DFT results

## Pb<sub>3</sub>CdTe<sub>3</sub>S [Pmmm]
DFT-HSE06 results
remark: doubtful: the cell and its end members may not have kept one structure
energy of mixing ΔE<sub>mix</sub> (reference states: Pb<sub>3</sub>CdS<sub>4</sub> and Pb<sub>3</sub>CdTe<sub>4</sub>, both in space group Pmmm): 20.32 meV/atom